First-principles data

At the WC level, ordered Ba1.5Sr1.5Sn0.5Ge0.5O (R-3m) (remark: doubtful: it includes the strain energy of another functional's geometry) shows an energy of mixing from Ba3Sr3Sn2O2 and Ba3Sr3Ge2O2 in the R-3m structure of 3.151 meV/atom.